TiGe (space group Pnma); r2SCAN with spin-orbit coupling; r2SCAN momentum separation of the Weyl points (WPs) lying closest to E_F 0.00 Å⁻¹